{"formula": "NbRu3", "sg": "R-3m", "xc": "HSE06", "density of states within about 0.4 eV of the Fermi level [states/eV per atom]": 0.874}
{"formula": "Zr2AlB6", "sg": "R-3m", "xc": "LAK", "density of states within about 0.4 eV of the Fermi level [states/eV per atom]": 0.152, "energy of mixing from ZrB2 and AlB2 in the P6/mmm structure [meV/atom]": 63.85}
{"formula": "FrRbSe4", "sg": "C2/m", "xc": "PBEsol", "density of states within about 0.4 eV of the Fermi level [states/eV per atom]": 0.433}
{"formula": "La6BiSe12", "sg": "R-3", "xc": "BEEF-vdW", "density of states within about 0.4 eV of the Fermi level [states/eV per atom]": 0.372}